Calculated properties

HISS run on hydrogen interstitial close to the amorphous HfO₂/amorphous SiO₂ interface, 0.1 Å into the amorphous HfO2 from interface 1, bonded to 1 O at charge +1, bonded to 1 Si at charge -1 (remark: one site in one model; a metastable level in HSE06; the H stays a proton, with its electrons on the stack's own atoms; the same calculation in HSE06 missed its lab check) finished: thermodynamic charge-state transition energy (+1/0) measured from the valence band top of amorphous HfO₂ = 5.70 eV
HSE run on V_O + H near the interface of a-HfO₂ on a-Al₂O₃, 5.5 Å into the amorphous HfO2 from interface 1 (remark: one site in one model; a metastable level; the passivant doesn't stay bonded at the defect; includes a wider rearrangement of the stack; an unsure charge correction; its depth differs with its charge; this method missed its lab check) finished: thermodynamic charge-state transition energy (+3/+2) measured from the valence band top of amorphous HfO₂ = 4.42 eV